Compound; Case; Theory; Remark; ΔE_diss(0 K) [eV]
gas-phase dissociation La(NH2)(NMe2)2⁻ → La(NMe2)2⁻ + NH2; -; ωB97M-V//ωB97X-D3(BJ); not checked against measurements; 3.65
gas-phase dissociation Y(NEtMe)2(OH)⁻ → Y(NEtMe)2 + OH⁻; -; ωB97M-V//ωB97X-D3(BJ); not checked against measurements; 4.05
gas-phase dissociation AsMe2(OiPr)⁺ → AsMe(OiPr) + CH3⁺; -; ωB97M-V//ωB97X-D3(BJ); not checked against measurements; 4.42
the gas-phase dissociation CoCl2(thf)⁻ (in loosely held pieces) → CoCl(thf) + Cl⁻; thf: tetrahydrofuran; ωB97M-V//ωB97X-D3(BJ); not checked against measurements; 2.06
gas-phase dissociation In(NMe3)⁻ (in loosely held pieces) → In⁻ + NMe3; -; ωB97M-V//ωB97X-D3(BJ); "not checked against measurements; an atom's spin-orbit lowering may be too small"; 0.11